Calculated properties

[DFT (r2SCAN)] Sc-Ta-Rh compound Sc3TaRh12 (#123): field gradient Vzz (Ta) = -1.32 ×10²¹ V/m², field gradient's asymmetry (Ta) = 0.00, quadrupole coupling size (Ta) = 101 MHz, highest NQR line (Ta) = 21.7 MHz